Calculations on Ti3HfMn4 (space group Fmmm) with SevenNet-0 (machine-learned potential) yield a K_0 of 174 GPa.